Simulation summary

AgNiSb2 (P-3m1) | PBEsol | resistivity ρ at 300 K 10.4 μΩ-cm
IrRh (I4_1/amd) | r²SCAN | resistivity ρ at 300 K 6.6 μΩ-cm
Ga2MgRu2Zn (P-3m1) | r²SCAN | resistivity ρ at 300 K 25.3 μΩ-cm
Ba2HfTaO6 (Fm-3m) | r²SCAN | resistivity ρ at 300 K 16.9 μΩ-cm
Pt6TaW (P-6m2) | r²SCAN | resistivity ρ at 300 K 24.9 μΩ-cm
Ir7Rh (Fm-3m) | r²SCAN | resistivity ρ at 300 K 5.5 μΩ-cm
SiV3 (P4/mmm) | PBEsol | resistivity ρ at 300 K 40.2 μΩ-cm [experiment: SiV3 (A15, Pm-3n): resistivity 75 μΩ cm (single crystal, 300 K)]
AlB4Zr (Pmma), 2 + 2 superlattice | PBEsol | resistivity ρ at 300 K 14.5 μΩ-cm